First-principles data

Calculations on TaNa3S4 (100) (#121) (t_film = 9.2 Å) with HSE06 yield a conduction band minimum below the vacuum level of 3.6 eV.
Calculations on Ag-site Au (AuAg) (next to 6 Ag and 6 Al) in Al5Ag2Ni (#160) (1 in every 8 substituted) with HSE06 yield a D(E) averaged from about 0.4 eV below to about 0.4 eV above E_F of 0.305 states/eV per atom.
Calculations on Pt2TiZrSi2 (010) (#26) (t_film = 14.9 Å) with r2SCAN yield a work function Φ of 3.9 eV.
With HSEsol+SOC, we obtain for InZrSc (10-10) (#194) (t_film = 13.0 Å) a calculated electronic band gap of 0.0 eV.
With HSEsol, we obtain for C-site F (FC) in Zr2C (#12) (1 in every 12 substituted) a D(E) averaged from about 0.4 eV below to about 0.4 eV above E_F of 0.496 states/eV per atom.
Calculations on a neutral vacant Ga site (VGa) (next to 1 N) in Ga5NAs4 (#44) (calculated in a cell of 30 atoms) with LDA yield a D(E) averaged from about 0.4 eV below to about 0.4 eV above E_F of 0.268 states/eV per atom.
Calculations on PbCo11Si4 (#221) with r2SCAN (remark: doubtful: the cell and its end members may not have kept one structure) yield a Co11Si5–Co11Pb5 mixing energy (Pm-3m endmembers as reference) of 111.4 meV per atom.
With r2SCAN, we obtain for WMoB (#127) a D(E) averaged from about 0.4 eV below to about 0.4 eV above E_F of 0.548 states/eV per atom.
Calculations on Ca3N2 (100) (#12) (t_film = 12.1 Å) with PET-OMAD-S (machine-learned potential) yield a surface energy per unit area of 0.8 J m-2.
Calculations on Ga4ZnSr2Ge3 (#115) with HSE06 yield a D(E) averaged from about 0.4 eV below to about 0.4 eV above E_F of 0.225 states/eV per atom.
With HSE06, we obtain for NiRb3O2 (100) (#136) (t_film = 6.2 Å) an IP of 2.0 eV.
With HSE06, we obtain for Ag-site Pd (PdAg) in AgIrRu6 (#123) (1 in every 4 substituted) a D(E) averaged from about 0.4 eV below to about 0.4 eV above E_F of 0.848 states/eV per atom.
With r2SCAN, we obtain for IrMgP (010) (#14) (t_film = 7.7 Å) a D(E) averaged from about 0.2 eV below to about 0.2 eV above E_F of 0.368 states/eV per atom.
With PBEsol, we obtain for CaAg2Ga (R-3m) a volume per atom of 21 Å³ per atom.
Calculations on AlZnNO (100) (#29) (t_film = 11.0 Å) with HSEsol yield a conduction band minimum below the vacuum level of 3.3 eV.
With r2SCAN+SOC, we obtain for a neutral vacant C site (VC) (site 2 of 3) in MoHf4C5 (#166) (30-atom supercell, referenced to the pure elements) (remark: doubtful: it includes the strain energy of another functional's geometry) an energy of formation of 1.8 eV.
Calculations on a neutral In vacancy (site 2 of 2) in In2AlSb3 (Pmmn) (24-atom cell) with HSE06 yield a D(E) averaged from about 0.4 eV below to about 0.4 eV above E_F of 0.325 states/eV per atom.
With HSE06, we obtain for double perovskite RuNiLa2O6 (010) (t_film = 11.3 Å) a surface energy per unit area of 1.3 J m-2.
Calculations on a neutral vacant Al site (VAl) (site 3 of 6) in Al3PSb2 (#156) (calculated in a cell of 36 atoms) with r2SCAN+rVV10 (remark: doubtful) yield a total magnetization of the cell of 0.995 μ_B.
Calculations on MnNaRb2F6 (100) (#139) (t_film = 5.9 Å) with HISS (remark: doubtful: it includes the strain energy of another functional's geometry) yield a surface energy per unit area of 0.4 J m-2.
Calculations on the (101) surface of WMo8 (I4/mmm) (8.9 Å film) with HSE06 yield a D(E) averaged from about 0.2 eV below to about 0.2 eV above E_F of 0.551 states/eV per atom.
Calculations on a neutral vacant Pt site (VPt) in Pt2IrRuLa8 (#10) (calculated in a cell of 24 atoms) with vdW-DF-cx yield a D(E) averaged from about 0.4 eV below to about 0.4 eV above E_F of 1.145 states/eV per atom.
With DD-r2SCANH, we obtain for a neutral vacant S site (VS) (site 1 of 2) in Na2RbCsS2 (#99) (calculated in a cell of 48 atoms) a calculated largest energy gap near the Fermi level of 2.494 eV and a calculated gap between the highest occupied and lowest unoccupied levels of 2.372 eV.
With r2SCAN, we obtain for a (110)-oriented slab of ZnAu2Mn (~9 Å thick, outermost Au replaced by Pt) a work function Φ of 4.7 eV.
With r2SCAN+rVV10, we obtain for Mo3TiTe8 (#8) an a-axis lattice constant of 7.186 Å, a b-axis length of 27.93 Å and a length of lattice vector c of 3.578 Å.
Calculations on a neutral Sn-on-Pt antisite (SnPt) (site 2 of 2) in SnPt2La5 (#69) (32-atom supercell, referenced to the pure elements) with PET-OMAD-S (machine-learned potential) yield an energy of formation of 0.9 eV.
With PBEsol, we obtain for Ge-site P (PGe) in Sr3GeN3 (#148) (1 in every 6 substituted) (remark: doubtful: the cell isn't fully relaxed) an energy of substitution of -1.5 eV.
With r2SCAN, we obtain for a neutral vacant As site (VAs) in LiK2As (#63) (32-atom supercell, referenced to the pure elements) (remark: doubtful) an energy of formation of 3.7 eV.
Calculations on Si-site Sb (SbSi) in TiSiC2 (#186) (1 in every 8 substituted) with r2SCAN yield an a-axis lattice constant of 3.250 Å, a length of lattice vector c of 10.53 Å, an avg. dopant–NN distance (4 neighbors) of 2.113 Å and a lattice volume change on a per-atom basis of 2.953 %.
Calculations on Cd6SSe4Te (C2) with r2SCAN+SOC yield a harmonic average of the effective mass of holes over crystal directions of 0.231 m_e.
With HSE06, we obtain for a neutral As interstitial in Al8P7As (Amm2) (32-atom cell) a calculated gap between the highest occupied and lowest unoccupied levels of 0.000 eV.
Calculations on Pb3Mg2S3Se2 (11-20) (#160) (t_film = 4.0 Å) with r2SCAN yield a conduction band minimum below the vacuum level of 2.8 eV.